Computed values

| Formula | Space group | Case | Theory | Remark | Result |
|---|---|---|---|---|---|
| VN (vanadium mononitride) | P-6m2, #187 | vacancy-assisted lithium migration, replacing vanadium, with a vanadium-site vacancy as its partner | optB86b-vdW on r2SCAN geometries | not checked against measurements; a structure wasn't relaxed in its final electronic state; activation energies built on it missed their lab check | in-plane migration barrier, (001) plane 2.10 eV; upper limit on the migration energy for diffusion in all three dimensions 3.22 eV; energy of the highest solute–vacancy exchange transition state above the lowest-energy solute–vacancy pair 0.50 eV |
| aqueous oxidation of the Si-H bond of SiH2(CH3)-H (a cluster model of hydrogen-rich SiC or SiCO) by H2O2 | - | oxidation by a one-step mechanism, 1 mol dm⁻³ etchant, 3 explicit water molecules added | ωB97M-V/SMD//B3LYP-D4 | this method missed its lab check; the change with temperature is unreliable | free energy of activation ΔG_act (80 °C, max. rise from reactants or any prior minimum) 152.6 kJ mol⁻¹; log10 of the per-bond transition state theory rate in s⁻¹ at 80 °C in 1 M etchant -9.7 |
| SiH2Cl2* → SiH2Cl* + Cl* elementary reaction on Si-terminated IrSi ((011) facet, axes b < a < c) with an Si precoverage of 7.6 per nm² | - | lateral cell area: 1.57 nm² | harmonic transition-state theory on RPBE//rev-vdW-DF2 | - | log10 of the reactive sticking probability at 300 °C -11.7 |
| chlorine volume diffusion in crystalline fcc copper | - | - | RPBE | the same calculation in r2SCAN missed its lab check | migration energy of the substitutional chlorine–copper vacancy complex 1.01 eV |
| uncovered (111) face of aluminum | - | surface Al atom (bonded to 8 Al, and to O of the adsorbate; 0.2 Å above the adsorbate-free surface's top heavy atom; one of 2 alike) beside intact adsorbed RuO4, adsorbate coverage of 0.91 per nm² | r2SCAN+rVV10 | at best metastable, as a reacted form is lower | shortest Al–Al bond 2.76 Å; longest Al–Al bond length 3.00 Å; surface–adsorbate Al–O bond length 1.74 Å |
| wurtzite GaN alloyed with Gd at 33.3% of the cation sites | - | (0001) film, +3% biaxial strain, Ga32Gd16N48 SQS cell, homogeneous polarization switching via the h-BN-like structure | HSE06 on r2SCAN+rVV10 geometries | 4f levels left out | calculated energy band gap (at the transition state) 2.25 eV |
| GaAlSb2 | P-4m2, #115 | ruthenium substituting for aluminum, atomically ordered alloy | DFT-HSE06 | unreliable, as a larger cell changes the relaxation energy greatly | Franck-Condon shift d_FC for capture of an electron by a center of charge +1 0.17 eV; avg. phonon energy (e⁻ capture at q = +1) 17 meV |
| homogeneous gas-phase protolytic reaction between SiHI2N(CH3)2 and HI producing SiI3N(CH3)2 and H2 | - | - | transition-state theory with Eckart tunneling on CCSD(T)//ωB97X-D3(BJ) | the same calculation in ωB97M-V missed its lab check on rates; its basis overbinds saddles with such heavy atoms, so the barrier is probably too low | log10 of the high-pressure-limit rate constant (cm³ molecule⁻¹ s⁻¹) at 100 °C -35.0; log10 of the high-pressure-limit rate constant (cm³ molecule⁻¹ s⁻¹) at 200 °C -30.6; log10 of the high-pressure-limit rate constant (cm³ molecule⁻¹ s⁻¹) at 300 °C -27.6; log10 of the high-pressure-limit rate constant (cm³ molecule⁻¹ s⁻¹) at 400 °C -25.5 |
| Lu–Ta pair (neutral atoms, isolated) | - | for the lowest-energy unrestricted determinant found | scalar-relativistic LDA | unlike r2SCAN's | N_α − N_β at R = 0.45 Å 2; N_α − N_β at R = 1.4 Å 2; N_α − N_β at R = 1.5 Å 2; N_α − N_β at R = 1.6 Å 2; N_α − N_β at R = 1.8 Å 2 |
| Ru (ruthenium metal) | P63/mmc, #194 | Cu_Ru-H_i pair, 96-site cell, d_pair = 4.27 Å, 1 host neighbor in common, CN(H–Ru) = 6 | RPBE on rescaled r2SCAN geometries | not checked against measurements | binding energy of the complex (positive if association is favoured) -0.006 eV |
| 2H-tungsten(IV) selenide | - | hydrogen interstitial defect complexed with a vacancy on the tungsten sublattice, 2H polytype, at the measured lattice, charge -2, Cs but nearly C2v symmetry, local vibrational mode: the 3rd highest of 3, a bend or wag of H across its bonds to W and W | DFT-HSE06 | - | vibrational frequency in the harmonic approximation 820 1/cm |
| Ce:MgZnO2 (Pmc2₁) at [Ce] = 6.6×10²⁰ cm⁻³, i.e. 3.12% of the Mg sites | - | atomically ordered alloy, neutral dopants on a regular lattice, r2SCAN cell of the dopant-free crystal, SOC off | TASK on r2SCAN geometries | not checked against measurements | mean position of the majority-spin Ce d resonance in the conduction band with respect to the valence band top 6.87 eV; E_d,min − E_V for the majority-spin Ce d level in the conduction band 6.74 eV; upper band edge of the majority-channel Ce d states in the conduction band relative to the VBM 7.04 eV; filling of the majority-spin Ce d level in the conduction band 0.0 %; fraction on Ce of the Ce d level in the majority-spin conduction band 41 % |
| amorphous 1:2:1 indium-gallium-zinc oxide | - | Ga atom (bonded to 4 O; 2.94 Å from the defect) at an O vacancy holding two H (charge +2; as one H on metal and a hydroxyl; the missing O was bonded to 2 Ga and 1 Zn; nearest metals Ga at 1.7 Å, Zn at 2.1 Å, Ga at 2.9 Å, Ga at 3.1 Å and Zn at 3.3 Å) | DFT-r2SCAN | not checked against measurements; a learned potential made the glass; includes a lasting rearrangement of the glass; without the cell's charged background, about 0.2 eV higher per unit of positive charge; with the core hole its sign may differ | Ga 1s binding energy shift without final-state effects, relative to the Ga average in the defect-free film 0.81 eV; ΔE_B(Ga 1s, initial state) with respect to the same site in the defect-free cell 0.81 eV |
| Al2O3-covered Al0.25Ga0.75N(0001) | - | O atom (bonded to 3 Al at 1.74 to 1.79 Å; 2.9 Å from the defect's centre; 1.2 Å into the amorphous Al2O3 from the interface at the N face (000-1) of Al0.25Ga0.75N) at an N dangling bond (backed by three Al) with S in place of the N (charge 0; 0.7 Å into the Al0.25Ga0.75N from the interface at the N face (000-1) of Al0.25Ga0.75N) in a stack | PBEsol ΔSCF on HSE06 geometries | atoms' shifts narrowly missed their lab check; one small model of the interface; the glass has partly ordered | O 1s CLS vs. mean BE inside defect-free a-Al2O3 0.50 eV; O 1s ΔBE (initial-state part, ref. mean BE inside a-Al2O3 without the defect) 0.37 eV; screening contribution to the O 1s binding-energy shift with respect to the average inside the a-Al2O3 without the defect 0.13 eV |
| unsupported 8-cation-layer Hf0.5Zr0.5O2 (110) slab cleaved from the monoclinic P21/c phase | - | hafnium and zirconium in alternating planes, 1 × (replacement of 3 O with 2 N) on each side per 38 Å² surface cell | r2SCAN+rVV10 | not checked against measurements | cation layer 1–2 spacing (numbering from the higher-E_vac side) 1.493 Å; cation layer 2–3 spacing (numbering from the higher-E_vac side) 2.035 Å; cation layer 3–4 spacing (numbering from the higher-E_vac side) 1.564 Å; cation layer 4–5 spacing (numbering from the higher-E_vac side) 2.095 Å; cation layer 5–6 spacing (numbering from the higher-E_vac side) 1.546 Å; cation layer 6–7 spacing (numbering from the higher-E_vac side) 2.066 Å |
| a-Ga2O3 | - | Ga atom (bonded to 4 O; to 5 O without the defect; 2.51 Å from the defect) at an O vacancy (charge 0; the missing O was bonded to 3 Ga; nearest metals Ga at 1.4 Å, Ga at 1.7 Å, Ga at 2.5 Å, Ga at 3.3 Å and Ga at 3.4 Å) | HSE06 on r2SCAN geometries | such values missed their lab check; a learned potential made the glass | ⁷¹Ga NMR quadrupolar coupling parameter C_Q 15.0 MHz |
| diamond cubic Si | Fd-3m | C on Si's site next to Pt on Si's site, net spin 0 μB at charge 0 and 1 μB at charge -1 | DFT-HSE06 | - | configuration-coordinate difference ΔQ between the q = 0 and q = -1 equilibrium geometries 1.41 amu^½ Å; ΔR_max between charge states 0 and -1 0.08 Å |
| uncovered (110) face of tantalum | - | surface Ta atom (bonded to 2 H and 10 Ta; level with the adsorbate-free surface's top heavy atom; one of 2 alike) beside reacted AsH3 (split into As (on Ta) and 3 × H (on Ta)), adsorbate coverage of 0.81 per nm² | r2SCAN+rVV10 | other products may be lower | d_min(Ta–H) 2.00 Å; longest Ta–H bond 2.02 Å; shortest Ta–Ta bond 2.79 Å; longest Ta–Ta bond length 3.28 Å |
| N3≡Ga• + NH2 near the polar-face SiO2/Al0.25Ga0.75N interface | - | Al0.25Ga0.75N side of interface 1 with SiO2 (Al0.25Ga0.75N(0001), metal polarity), distance 0.6 Å | DFT-r2SCAN | one site in one model; the site was built around H, so may be tight; a lower structure may be missing; the passivant also bonds to other atoms; its depth differs with its charge; not checked against measurements | passivation energy relative to molecular N2 and H2, E_F at Al0.25Ga0.75N mid-gap, negative when exothermic -1.43 eV; passivation energy ΔE_pass with NH3 as precursor and 1/2 H2 as by-product (negative = exothermic), E_F at midgap of Al0.25Ga0.75N -0.44 eV |
| an extra Mn atom in amorphous HfSiO4 | - | mean over cells' lowest sites | r2SCAN+rVV10 on r2SCAN geometries | not checked against measurements; a learned potential made the glass; charge or spin leaves the guest in some cells; inside a band | transition level (3+/4+) above E_v -0.39 eV |
| InF3(01-12) surface | - | ligand transfer F* + Zn(CH3)2 → CH3* + ZnF(CH3), which hands CH3 to a top In atom (originally bonded to 6 F), A = 1.17 nm² per surface cell | r2SCAN+rVV10 | - | zero-point energy correction to the pre-reaction adsorption energy 0.01 eV |
| cubic yttrium(III) oxide | - | native oxygen interstitial complexed with aluminum substituting for yttrium, charge +2, C1 symmetry, local vibrational mode: the 3rd highest of 3 | DFT-r2SCAN | may lie within the host's longitudinal optical band | kinetic energy distribution (KED) fraction for the Al atom in the defect 0.26; proportion of the vibrational mode's kinetic energy carried by an O neighbour 1.84 Å away from the Al of the defect (greater share of 2 such neighbours) 0.17; kinetic energy distribution (KED) fraction for the O atom in the defect 0.14; fraction of the mode's kinetic energy on an O atom 1.84 Å from the defect's Al (smaller fraction of 2 such atoms) 0.14; modal KE fraction (O neighbor, 1.46 Å from defect O) 0.07; modal KE fraction (O neighbor, 1.45 Å from defect O) 0.07 |
| an O vacancy near the interface of amorphous La2O3 on amorphous HfO2 | - | 5.4 Å into the amorphous HfO2 from interface 1, at a site bonded to 3 Hf | DFT-HSE06 | one site in one model | total spin magnetisation in charge state +1 1 μB; d_min(Hf–Hf) across the vacancy, q = +1 3.39 Å; peak single-atom spin from Hirshfeld population analysis, on Hf, in the +1 charge state 0.33 μB |
| amorphous Ni2Si (a-Ni2Si) | - | MQ model, initial moments aligned, static atoms | LDA + Kubo-Greenwood on PBEsol geometries | the same calculation in PBEsol missed its lab check on glasses; a learned potential made the glass | residual resistivity of the parallel spin channel taken alone 240 micro-ohm cm; residual resistivity of the spin channel antiparallel to the starting moments 240 micro-ohm cm |
| gaseous Ti(NCO)4 | - | name: tetrakis(isocyanato)titanium | binary-encounter-Bethe (BEB) theory on G0W0 levels//ωB97X-D3(BJ) | not checked against measurements | total electron-impact ionization cross section at 12 eV 0.169 Å²; total electron-impact ionization cross section at 15 eV 1.71 Å²; total electron-impact ionization cross section at 20 eV 5.46 Å²; total electron-impact ionization cross section at 30 eV 12.1 Å²; total electron-impact ionization cross section at 50 eV 18.6 Å²; total electron-impact ionization cross section at 70 eV 20.8 Å² |
| wurtzite ZnO with yttrium substituted on 12.5% of cation sites and a compensating cation-vacancy concentration of 6.25% of cation sites | - | no applied stress, one SQS realization with cell contents Zn39Y6O48, uniformly poled (one domain) | r2SCAN+rVV10 | - | clamped-ion term e33^(0) -0.62 C/m2; internal-strain part of the piezoelectric stress constant e33 2.15 C/m2; frozen-ion elastic constant C33 306 GPa |
| surface step chd* → cyclo[CH2CHCHCHCHCH]* + H* on the Ir(111) surface carrying 2.9 preadsorbed CH2CHCH2 per nm² | - | 1.03 nm² cell, chd: 1,3-cyclohexadiene | harmonic transition-state theory on optB88-vdW//rev-vdW-DF2 | the same calculation in rev-vdW-DF2 missed its lab check on clean surfaces' barriers; the layer rearranges into a higher form than its reference, and a lower one may exist; may be too fast, as any rise to the separated fragments isn't counted | log10 k_fwd (s⁻¹) at 200 °C 6.1; log10 k_fwd (s⁻¹) at 300 °C 7.3; log10 k_fwd (s⁻¹) at 400 °C 8.2 |
| ZnTe (F-43m) at a substitutional N doping level of 5.6×10²⁰ cm⁻³ (Te-site dopant fraction x = 3.12%) | - | periodic impurity array (q = 0), undoped r2SCAN+rVV10 latt. params., w/o SOC | TASK on r2SCAN geometries | not checked against measurements | dopant-induced shift of the lowest CBM sublevel -0.565 eV; spectral weight of the lowest sublevel of the split CBM 51 %; ΔE_C on doping, 2nd-lowest sublevel of the split edge 0.182 eV; spectral weight of the second-lowest level formed by splitting of the conduction band edge E_c 40 % |
| Al(hfac) adsorbed on Al/Cu-terminated θ-CuAl2(101) | - | hfac: hexafluoroacetylacetonate | optB88-vdW//rev-vdW-DF2 | the same calculation in rev-vdW-DF2 missed its lab check | E_f [Al(s)/H2O(g)/CH4(g)/HF(g)/H2(g) references] 6.59 eV |
| insertion channel of the gas-phase SiF2 + CuI reaction leading to Cu(SiF2I) | - | - | transition-state theory with Eckart tunneling on r2SCAN-D4//ωB97X-D3(BJ) | the same calculation in ωB97M-V missed its lab check on rates; in ωB97M-V at 300 °C it's limited by collisions, so only an upper bound; part of the path wasn't followed, so the barrier may be higher; overstated, as the saddle lies below the reactants; may be far slower at low pressure | log10 of the high-pressure-limit rate constant (cm³ molecule⁻¹ s⁻¹) at 100 °C -9.5; log10 of the high-pressure-limit rate constant (cm³ molecule⁻¹ s⁻¹) at 200 °C -9.4; log10 of the high-pressure-limit rate constant (cm³ molecule⁻¹ s⁻¹) at 300 °C -9.4; log10 of the high-pressure-limit rate constant (cm³ molecule⁻¹ s⁻¹) at 400 °C -9.4 |
| indium gallium oxide (amorphous, 1 In per 1 Ga) | - | O atom (bonded to 2 In and 2 Ga; 3.78 Å from the defect) at interstitial H (charge +1; as a hydroxyl; nearest metals Ga at 2.3 Å, Ga at 2.4 Å, Ga at 2.7 Å, Ga at 2.8 Å and In at 2.9 Å) | LAK on r2SCAN geometries | such values missed their lab check; a learned potential made the glass | ¹⁷O quadrupole coupling constant (C_Q) 2.35 MHz |
| gas-phase dissociative ionization e⁻ + Si(NH2)(NMe2)3 → Si(NH2)(NMe2)2 + NMe2⁺ (rearranged) + 2 e⁻ | - | - | B2GP-PLYP-D3(BJ)//ωB97X-D3(BJ) | not checked against measurements | 0 K thermochemical threshold energy 9.95 eV |